Simulation summary

Q: What does r2SCAN give for the Sc-Ru-Rh-Ga compound ScRu$_{2}$RhGa$_{4}$ (space group R-3m)?
A: The mean Bader basin volume (Sc) is 10.2 Å³, the mean Bader basin volume (Ru) is 18.9 Å³, the mean Bader basin volume (Rh) is 16.4 Å³ and the mean Bader basin volume (Ga) is 12.9 Å³.

Q: What does r2SCAN give for the Nb-Pt-Ga compound Nb$_{9}$Pt$_{4}$Ga (space group I4/mcm)?
A: The mean Bader basin volume (Nb) is 15.6 Å³, the mean Bader basin volume (Pt) is 19.9 Å³ and the mean Bader basin volume (Ga) is 17.4 Å³.

Task: estimate the r2SCAN result for Pd$_{2}$Te$_{2}$Se (space group P2$_{1}$/m).
Answer: mean Bader basin volume (Pd) 17.5 Å³, mean Bader basin volume (Te) 27.7 Å³ and mean Bader basin volume (Se) 23.9 Å³

Task: estimate the r2SCAN result for RaCdAs2O7 (space group P-1).
Answer: mean Bader basin volume (Ra) 27.5 Å³, mean Bader basin volume (Cd) 15.0 Å³, mean Bader basin volume (As) 7.8 Å³ and mean Bader basin volume (O) 15.6 Å³

Task: estimate the r2SCAN result for the Ca-Hf-Cu compound CaHfCu$_{10}$ (space group Pmmm).
Answer: mean Bader basin volume (Ca) 13.1 Å³, mean Bader basin volume (Hf) 15.1 Å³ and mean Bader basin volume (Cu) 14.1 Å³

Task: estimate the r2SCAN result for the yttrium hafnium nitride Y$_{2}$Hf$_{2}$N$_{3}$ (space group C2/m).
Answer: mean Bader basin volume (Y) 14.2 Å³, mean Bader basin volume (Hf) 17.7 Å³ and mean Bader basin volume (N) 14.0 Å³

Task: estimate the r²SCAN+rVV10 result for BaAu$_{2}$GeSe$_{2}$S$_{2}$ (space group C2).
Answer: mean Bader basin volume (Ba) 28.3 Å³, mean Bader basin volume (Au) 26.6 Å³, mean Bader basin volume (Ge) 14.0 Å³, mean Bader basin volume (Se) 29.6 Å³ and mean Bader basin volume (S) 27.1 Å³

Q: What does r2SCAN give for the Pd-Pt-In compound Pd$_{5}$Pt$_{6}$In (space group Immm)?
A: The mean Bader basin volume (Pd) is 14.3 Å³, the mean Bader basin volume (Pt) is 16.8 Å³ and the mean Bader basin volume (In) is 12.9 Å³.

Task: estimate the r²SCAN+U+rVV10 result for TlCrBr3 (space group Pm-3m).
Answer: mean Bader basin volume (Tl) 32.2 Å³, mean Bader basin volume (Cr) 11.6 Å³ and mean Bader basin volume (Br) 32.3 Å³

Task: estimate the r²SCAN+rVV10 result for Cs$_{2}$TiSeS$_{2}$ (space group Cmcm).
Answer: mean Bader basin volume (Cs) 37.3 Å³, mean Bader basin volume (Ti) 9.8 Å³, mean Bader basin volume (Se) 43.9 Å³ and mean Bader basin volume (S) 30.3 Å³

Q: What does r²SCAN+rVV10 give for C13H9Cl2N5O2S (space group P-1)?
A: The mean Bader basin volume (C) is 10.4 Å³, the mean Bader basin volume (H) is 5.6 Å³, the mean Bader basin volume (O) is 17.4 Å³, the mean Bader basin volume (N) is 13.3 Å³, the mean Bader basin volume (S) is 5.6 Å³ and the mean Bader basin volume (Cl) is 28.3 Å³.

Q: What does r²SCAN+rVV10 give for S8 Tl4 U1 Y3 (space group #166)?
A: The mean Bader basin volume (Tl) is 29.7 Å³, the mean Bader basin volume (Y) is 14.6 Å³, the mean Bader basin volume (U) is 20.9 Å³ and the mean Bader basin volume (S) is 29.3 Å³.

Q: What does r2SCAN give for the La-Au compound LaAu$_{2}$ (space group I4$_{1}$/amd)?
A: The mean Bader basin volume (La) is 22.3 Å³ and the mean Bader basin volume (Au) is 26.8 Å³.

Task: estimate the r2SCAN result for the Ba-Pd-Pt-Au compound Ba$_{2}$PdPtAu$_{6}$ (space group C2/m).
Answer: mean Bader basin volume (Ba) 26.8 Å³, mean Bader basin volume (Pd) 21.4 Å³, mean Bader basin volume (Pt) 24.0 Å³ and mean Bader basin volume (Au) 24.2 Å³

Q: What does r2SCAN give for CsTc(O$_{2}$)$_{2}$NCl (space group P2$_{1}$2$_{1}$2$_{1}$)?
A: The mean Bader basin volume (Cs) is 35.8 Å³, the mean Bader basin volume (Tc) is 10.7 Å³, the mean Bader basin volume (O) is 14.8 Å³, the mean Bader basin volume (N) is 19.8 Å³ and the mean Bader basin volume (Cl) is 30.7 Å³.

Task: estimate the r2SCAN result for La3Al2Si2 (space group Immm).
Answer: mean Bader basin volume (La) 25.8 Å³, mean Bader basin volume (Al) 17.8 Å³ and mean Bader basin volume (Si) 33.8 Å³

Q: What does r2SCAN give for Ni2AuSn4 (space group R-3m)?
A: The mean Bader basin volume (Ni) is 14.4 Å³, the mean Bader basin volume (Au) is 23.9 Å³ and the mean Bader basin volume (Sn) is 21.3 Å³.

Task: estimate the r²SCAN+rVV10 result for the sodium silver zirconium telluride NaAgZrTe$_{3}$ (space group P2$_{1}$/m).
Answer: mean Bader basin volume (Na) 10.4 Å³, mean Bader basin volume (Ag) 20.8 Å³, mean Bader basin volume (Zr) 15.1 Å³ and mean Bader basin volume (Te) 40.5 Å³

Task: estimate the r2SCAN result for the Mo-Pt-In compound MoPt$_{6}$In (space group P4/mmm).
Answer: mean Bader basin volume (Mo) 12.2 Å³, mean Bader basin volume (Pt) 16.8 Å³ and mean Bader basin volume (In) 13.2 Å³

Q: What does r2SCAN give for HoCu2In (space group Fm-3m)?
A: The mean Bader basin volume (Ho) is 15.6 Å³, the mean Bader basin volume (Cu) is 16.9 Å³ and the mean Bader basin volume (In) is 21.0 Å³.

Task: estimate the r²SCAN+U result for Cu$_{2}$(OH)$_{3}$Cl (space group C2/m).
Answer: mean Bader basin volume (Cu) 9.9 Å³, mean Bader basin volume (O) 13.5 Å³, mean Bader basin volume (H) 2.1 Å³ and mean Bader basin volume (Cl) 27.7 Å³

Task: estimate the r2SCAN result for the Au-Cu-Al compound Au$_{2}$CuAl (space group C2/m).
Answer: mean Bader basin volume (Au) 21.1 Å³, mean Bader basin volume (Cu) 11.7 Å³ and mean Bader basin volume (Al) 6.6 Å³

Task: estimate the r²SCAN+rVV10 result for the silver cobalt telluride AgCoTe$_{2}$ (space group R-3m).
Answer: mean Bader basin volume (Ag) 29.2 Å³, mean Bader basin volume (Co) 11.8 Å³ and mean Bader basin volume (Te) 28.3 Å³

Q: What does r²SCAN+rVV10 give for Sn$_{3}$AsSCl (space group P2$_{1}$/m)?
A: The mean Bader basin volume (Sn) is 24.6 Å³, the mean Bader basin volume (As) is 26.9 Å³, the mean Bader basin volume (S) is 27.5 Å³ and the mean Bader basin volume (Cl) is 28.8 Å³.